First-principles data

tetragonal Sr-Mg-Al compound Sr<sub>2</sub>MgAl (P4/mmm, tetragonal) by r2SCAN => NN Sr–Al separation 3.43 Å, NN Sr–Mg separation 3.62 Å
orthorhombic cesium thulium magnesium sulfide (CsTmMgS<sub>3</sub>) (Cmcm, orthorhombic) by r2SCAN+rVV10 => NN Mg–S separation 2.39 Å, NN Tm–S separation 2.72 Å, NN Cs–S separation 3.52 Å
monoclinic lithium protactinium vanadium sulfide (Li<sub>3</sub>PaV<sub>2</sub>S<sub>6</sub>) (C2/m, monoclinic) by r2SCAN => NN V–S separation 2.53 Å, NN Li–S separation 2.56 Å, NN Pa–S separation 2.64 Å
rhombohedral RbLi2ScBr6 (R-3) by r2SCAN+rVV10 => NN Sc–Br separation 2.65 Å, NN Li–Br separation 2.68 Å, NN Rb–Br separation 3.41 Å